bare α-quartz SiO2(0001), closed by siloxane bridges, band of the rock of CH3 bonded to N (mixed with the rock of CH3 bonded to C; rock of CH2 bonded to C and N; the higher in wavenumber of 2 such; 5 modes per cell) at the reacting site after the step Hf(NEtMe)4 → Hf(NEtMe)3* + NEtMe*, supercell cross-section 1.4 nm²; r2SCAN+rVV10 (remark: such values missed their lab check in r2SCAN+rVV10; the product may have lower forms); lowest harmonic frequency in the band: 1184 cm-1; ω_harm (highest mode of the band): 1242 cm-1
otherwise H-terminated Si(110), band of the bend of GeH bonded to Ge and two Si (2 modes per cell) at the reacting site before the step Cl* + H* → HCl(g) (at two bonded surface atoms (Ge-Cl and Ge-H)), supercell cross-section 1.3 nm²; r2SCAN+rVV10; lowest harmonic frequency in the band: 564 cm-1; ω_harm (highest mode of the band): 586 cm-1
β-Si3N4(0001) with 6.0 NH2 and 6.0 NH per nm², band of the rock of CH3 bonded to N (mixed with the antisymmetric deformation of CH3 bonded to N; the highest in wavenumber of 3 such; 2 modes per cell) at the reacting site after the step N-H* + SiMe2(NMe2)2 → N-SiMe(NMe2)2* + CH4, 1.5 nm² cell; r2SCAN+rVV10 (remark: such values missed their lab check in r2SCAN+rVV10; the product may have lower forms); lowest harmonic frequency in the band: 1299 cm-1; ω_harm (highest mode of the band): 1305 cm-1